Computed values

formula	case	functional	shortest In-O bond distance [Å]	longest In–O bond length [Å]
(111)-oriented bixbyite In2O3 with a bare surface	surface In atom (bonded to 5 O; 0.9 Å below the surface's top heavy atom; one of 12 alike)	r²SCAN+rVV10	2.10	2.31